Simulation summary

A (1 1 0)-oriented surface of MnFeAl2 (Fm-3m) (6.1 Å thick film) was studied in optPBE-vdW, where its γ_surf equals 1.88 J/m^2.
A (1 1 0)-oriented surface of Sr4RhAg2 (C2/m) (13.2 Å thick film) was studied in r²SCAN, where its γ_surf equals 0.64 J/m^2.
A (1 1 0)-oriented surface of ScZrP2 (P4/mmm) (7.9 Å thick film) was studied in PET-OMAD-S (machine-learned potential), where its γ_surf equals 0.89 J/m^2.
A (0 0 1)-oriented surface of Mg2La8In (C2/m) (15.2 Å thick film) was studied in r2SCAN+SOC (remark: doubtful: it includes the strain energy of another functional's geometry), where its γ_surf equals 0.92 J/m^2.
Within GGA-PBEsol, a (0 1 0)-oriented surface of CaBiO2Cl (P2_1/m) (8.2 Å thick film) is found to have a γ_surf of 0.56 J/m^2.
Within HISS, the (100) surface of Sc2Pd2Ag (P4/mbm) (14.7 Å film) (remark: doubtful: it includes the strain energy of another functional's geometry) is found to have a γ_surf of 1.43 J/m^2.
A (10-10)-oriented surface of Mg4Au3As (R-3m) (6.7 Å thick film) was studied in GGA-PBEsol, where its γ_surf equals 0.90 J/m^2.
Within GGA-PBEsol, a (11-20)-oriented surface of BaAlSnH (P3m1) (4.6 Å thick film) is found to have a γ_surf of 0.81 J/m^2.
Within PET-OMat-S (machine-learned potential), the (100) surface of Tl2ZnSnSe4 (I-42m) (4.0 Å film) is found to have a γ_surf of 0.15 J/m^2.
Within PET-OMat-S (machine-learned potential), a (11-20)-oriented surface of Co2AgAl4 (R3m) (5.6 Å thick film) is found to have a γ_surf of 1.26 J/m^2.
A (1 0 0)-oriented surface of MgPd7Sb2As2 (C2/m) (8.1 Å thick film) was studied in GGA-PBEsol, where its γ_surf equals 1.00 J/m^2.
Within GGA-PBEsol, the (100) surface of VWMoGe6 (Fmm2) (7.0 Å film) is found to have a γ_surf of 1.88 J/m^2.
A (10-10)-oriented surface of Mg3IrGa3Ge2 (P-62m) (17.7 Å thick film) was studied in r²SCAN, where its γ_surf equals 0.82 J/m^2.
A (1 1 0)-oriented surface of Ta5W3 (P4/mmm) (9.1 Å thick film) was studied in r²SCAN, where its γ_surf equals 2.90 J/m^2.
Within r²SCAN, a (10-10)-oriented surface of MnPtF6 (R-3) (7.6 Å thick film) (remark: not the ground state) is found to have a γ_surf of 0.73 J/m^2.
Within r²SCAN, a (1 0 1)-oriented surface of NbAu4 (I4/mmm) (11.4 Å thick film) is found to have a γ_surf of 1.45 J/m^2.
A (11-20)-oriented surface of Hf4AuZnC2 (P-6m2) (4.9 Å thick film) was studied in PET-OMAD-S (machine-learned potential), where its γ_surf equals 2.18 J/m^2.
Within MS-PBEl, a (1 1 0)-oriented surface of chalcopyrite InGaSb2 (11.2 Å thick film) (remark: doubtful: it includes the strain energy of another functional's geometry) is found to have a γ_surf of 0.44 J/m^2.
Within r2SCAN+SOC, a (1 0 0)-oriented surface of YRh2B2C (I4/mmm) (5.6 Å thick film) (remark: doubtful: it includes the strain energy of another functional's geometry) is found to have a γ_surf of 2.09 J/m^2.
Within DFT-LDA, a (1 1 0)-oriented surface of Y5InAl4 (P4/mmm) (7.6 Å thick film) (remark: doubtful: it includes the strain energy of another functional's geometry) is found to have a γ_surf of 1.36 J/m^2.
The (100) surface of Ba2Au5Ga (I4mm) (16.3 Å film) was studied in HSE12 (remark: doubtful: it includes the strain energy of another functional's geometry), where its γ_surf equals 0.59 J/m^2.
Within r²SCAN, a (1 1 0)-oriented surface of Mn2FePtNi2 (P4mm) (3.8 Å thick film) is found to have a γ_surf of 1.94 J/m^2.
Within PET-MAD-S 1.6 (machine-learned potential), the (110) surface of Ag4Cu (C2/c) (8.7 Å film) is found to have a γ_surf of 1.13 J/m^2.
The (110) surface of BaAs2Te2Se6 (P-1) (8.6 Å film) was studied in r2SCAN+SOC (remark: doubtful: it includes the strain energy of another functional's geometry), where its γ_surf equals 0.14 J/m^2.
Within BEEF-vdW, the (100) surface of V5Ru2 (C2/m) (9.3 Å film) (remark: doubtful: it includes the strain energy of another functional's geometry) is found to have a γ_surf of 3.16 J/m^2.
A (1 0 0)-oriented surface of BaCuGe3 (I4mm) (6.8 Å thick film) was studied in GGA-PBEsol, where its γ_surf equals 0.76 J/m^2.
The (100) surface of GaAs (P42/mnm) (10.4 Å film) was studied in r2SCAN+D3(BJ), where its γ_surf equals 0.59 J/m^2. As measured, GaAs (F-43m) has a surface energy of 0.87 J/m² ((110) face, fracture energy, fracture experiments).
Within DFT-LDA, the (010) surface of Pb5SnS6 (C2/m) (6.2 Å film) (remark: doubtful: it includes the strain energy of another functional's geometry) is found to have a γ_surf of 0.70 J/m^2.
Within GGA-PBEsol, a (1 0 0)-oriented surface of vanadium sesquioxide (C2/m) (9.9 Å thick film) (remark: doubtful: the cells may be in different spin or electronic states, so their differences needn't come from the stated change) is found to have a γ_surf of 1.08 J/m^2.
A (11-20)-oriented surface of Rh3NiAl6 (P3m1) (4.1 Å thick film) was studied in WC (remark: doubtful: it includes the strain energy of another functional's geometry), where its γ_surf equals 1.87 J/m^2.
Within r2SCAN+D3(BJ), a (10-10)-oriented surface of Hf2AlC MAX phase (P6_3/mmc) (5.6 Å thick film) (remark: doubtful: it includes the strain energy of another functional's geometry) is found to have a γ_surf of 2.64 J/m^2.
A (11-20)-oriented surface of FeCo4Ni (P3m1) (4.9 Å thick film) was studied in PET-OMat-S (machine-learned potential), where its γ_surf equals 2.48 J/m^2.